compound	system	functional	remark	result
gas-phase reaction e + CoH(CO)₃ → Co(CO)₃ + H⁺ + 2e	-	r²SCAN-D4//ωB97X-D3(BJ)	not checked against measurements; the double hybrid and the other functionals disagree	reaction threshold energy from thermochemistry at 0 K 15.98 eV
amorphous 4:1:1 indium-gallium-zinc oxide	O atom (bonded to 3 In and 1 Ga; 2.98 Å from the defect) at an O vacancy (charge +2; the missing O was bonded to 3 In and 1 Ga; nearest metals In at 2.2 Å, In at 2.4 Å, Ga at 2.6 Å, In at 2.8 Å and In at 3.8 Å)	DFT (r2SCAN)	not checked against measurements; a learned potential made the glass; without the cell's charged background, about 0.2 eV higher per unit of positive charge; with the core hole its sign may differ	initial-state O 1s binding energy relative to the average for oxygen in the defect-free film 0.53 eV; O 1s binding energy shift in the initial-state approximation, relative to the same atom without the defect -0.07 eV